At the a mean-field microkinetic model on rev-vdW-DF2 (worse than guessing on published processes) level, thermal ALD of Ni2Si on Ni-terminated δ-Ni2Si(100) (axes b < a < c) from Ni(iPr-amd)2, then SiH2I2 (doses: 10 Pa for 2 s then 100 Pa for 10 s, with 5 s purges, iPr-amd: N,N'-diisopropylacetamidinate) (remark: this model missed its lab check; growth from the precursor alone may be false; the model has no sink for the precursor's carbon, so any that stays limits growth; some by-products' volatility is assumed; saturation is unsure, as dense layers rebuild the surface; by-products leave only because the model's crowding weakens their binding; self-limited growth, off the film's composition, with solid C favoured) shows a net Ni loading per cycle at T = 100 °C of 0.85 atoms/nm² and a net Si loading per cycle at T = 100 °C of 1.7 atoms/nm².

According to a mean-field microkinetic model on optB88-vdW//rev-vdW-DF2 (worse than guessing on published processes), thermal ABC-type ALD of NiSi (A = NiCl₂, B = SiCl₄, C = H₂) on Ni/Si-terminated NiSi(111) (doses: 10 Pa for 2 s then 100 Pa for 10 s then 100 Pa for 10 s, with 5 s purges) (remark: this model missed its lab check; growth from the precursor alone may be false; unlimited, CVD-like growth from an endless supply of gas, off the film's composition, with solid NiCl2 favoured) has a net Ni loading per cycle at T = 300 °C of 1.9 atoms/nm² and a net Si loading per cycle at T = 300 °C of 0.00 atoms/nm².

At the a mean-field microkinetic model on rev-vdW-DF2 (worse than guessing on published processes) level, thermal ALD of NiSi2 on Si-terminated NiSi2(111) from Ni(tmeda)Cl2, then SiH3Cl (doses: 10 Pa for 2 s then 100 Pa for 10 s, with 5 s purges, tmeda: tetramethylethylenediamine) (remark: this model missed its lab check; growth from the precursor alone may be false; the model has no sink for the precursor's carbon, so any that stays limits growth; some by-products' volatility is assumed; saturation is unsure, as dense layers rebuild the surface; self-limited growth; the amount may depend on the film's assumed reach) shows a net Ni loading per cycle at T = 300 °C of 18 atoms/nm², a net Si loading per cycle at T = 300 °C of 35 atoms/nm², a net Ni loading per cycle at T = 400 °C of 29 atoms/nm² and a net Si loading per cycle at T = 400 °C of 58 atoms/nm².